First-principles data

| formula | functional | remark | result |
|---|---|---|---|
| tetragonal Ga2Te5 (100)/tetragonal La2O2Te (101) interface | r²SCAN+rVV10 | - | work per unit area to separate the interface into two free surfaces 0.34 J/m²; shortest distance across the interface 3.35 Å; interface dipole potential 1.62 eV |
| Mg0.0625Cd0.9375S–MgS0.25Se0.5625Te0.1875 heterointerface on Cd0.125Mg0.875Se(001) | HSE06 + spin-orbit coupling | - | CBO (second layer − the first layer) 1.128 eV; VBO (first layer − the second layer) -0.251 eV; calculated band gap of the first layer 2.134 eV; calculated band gap of the second layer 3.011 eV |
| Pm-3m ScAl3(100) on P4/nmm PrSF(001) | r²SCAN+rVV10 | this method failed a lab check: work of separation | work per unit area to separate the interface into two free surfaces 1.67 J/m² |
| In (101) bonded to rock salt-type LiF (001) | r²SCAN+rVV10 with HSE06 band edges | - | Schottky barrier Φn 5.89 eV |
| Ir (111) bonded to ζ-Fe2N-type Mo2C (111) | r²SCAN+rVV10 | - | interfacial distance 1.67 Å |
| interface between a-TiO2 and 3C-SiC | dielectric-dependent PBE0 | a learned potential made the glass; this method failed its lab check | calculated band-gap energy of the gate insulator 4.660 eV |
| P63mc MgTe(10-10) on Fd-3m C(111) | r²SCAN+rVV10 | - | shortest distance across the interface 2.13 Å |
| cubic GaSb (100) on a tetragonal AlInAs2 (001) [zincblende (100)] substrate, fit 4 | HSE06 | not checked against measurements | VBO (film − the substrate) 0.89 eV; CBO (film − the substrate) 0.12 eV |
| tetragonal TiAlN2 (001) [rock salt (100)]/monoclinic AlGa3N4 (010) [wurtzite (11-20)] contact | r²SCAN+rVV10 with HSE06 band edges | this method failed a lab check: a barrier's change between two metals on one substrate | Schottky barrier Φn 0.60 eV; Schottky barrier Φp 3.13 eV |
| crystalline Ta3Zr on amorphous ZrO2 with 2 O/nm² between them | r²SCAN with HSE06 band edges | a learned potential made the glass; doubtful | Schottky barrier Φp 4.166 eV |
| R-3m Bi2Se3(0001) on Fd-3m ZnAl2S4(111) | r²SCAN+rVV10 | - | work per unit area to separate the interface into two free surfaces 0.59 J/m²; shortest distance across the interface 2.38 Å; interface dipole potential -0.64 eV |
| P-3m1 SiTe2(10-10) on P21/c LaVO4(001) | r²SCAN+rVV10 with HSE06 band edges | this method failed a lab check: a barrier's change between two metals on one substrate | Schottky barrier Φn 2.83 eV; Schottky barrier Φp 2.29 eV |
| GaAs (100) covered by LaGa2 | r2SCAN | - | interfacial energy 0.23 J/m² |
| AlGaN2 (000-1) covered by ZrGe2 | r²SCAN with HSE06 band edges | this method failed its lab check | Schottky barrier Φn 2.19 eV; Schottky barrier Φp 1.99 eV |
| SrGe0.75Hf0.25O3–AgSb0.25Nb0.75O3 heterointerface on SrGe0.75Hf0.25O3(001) | a dielectric-dependent hybrid + spin-orbit coupling | - | VBO (first layer − the second layer) -0.636 eV; calculated band gap of the first layer 4.681 eV; calculated band gap of the second layer 2.558 eV |
| IrGa on α-Ga2O3(11-20) | r²SCAN with HSE06 band edges | this method failed its lab check | Schottky barrier Φn 0.49 eV; Schottky barrier Φp 4.14 eV |
| largely disordered Sr3Mo on amorphous HfSiO4 with 7 O/nm² between them | r²SCAN with HSE06 band edges | a learned potential made the glass; doubtful | Schottky barrier Φp 5.234 eV |
| Ru (0001) bonded to monazite-type LaPO4 (001) | r²SCAN+rVV10 with HSE06 band edges | - | Schottky barrier Φn 3.22 eV |
| In0.3125Ga0.6875As/In0.5625Ga0.4375As on InP(001) | HSE06 + spin-orbit coupling | - | CBO (second layer − the first layer) -0.046 eV; VBO (first layer − the second layer) 0.058 eV; calculated band gap of the first layer 0.589 eV; calculated band gap of the second layer 0.601 eV |
| cubic CuI (110) on a tetragonal AlInAs2 (100) [zincblende (110)] substrate, fit 3 | r²SCAN+rVV10 with dielectric-dependent hybrid r²SCAN band edges | this method missed its lab check | VBO (film − the substrate) 0.24 eV; CBO (film − the substrate) 1.59 eV |
| face-centered cubic Au (110)/hexagonal PdTe (10-10) interface | r²SCAN+rVV10 | - | work per unit area to separate the interface into two free surfaces 1.53 J/m²; shortest distance across the interface 2.83 Å; Φ(film) − Φ(substrate) 0.11 eV |
| crystalline Hf3ZrN4/a-Al2O3 interface, with 7 O/nm² at the interface | r2SCAN | a learned potential made the glass; this method failed its lab check | effective work function of the metal on the dielectric 4.408 eV |
| orthorhombic TiGe2 (111)/tetragonal AgTaF6 (001) contact | r²SCAN+rVV10 with HSE06 band edges | this method failed a lab check: a barrier's change between two metals on one substrate | Schottky barrier Φn 2.35 eV; Schottky barrier Φp 2.85 eV |
| 3C-SiC (100) covered by PtGa2 | r²SCAN with HSE06 band edges | this method failed its lab check | Schottky barrier Φn 0.85 eV; Schottky barrier Φp 1.37 eV |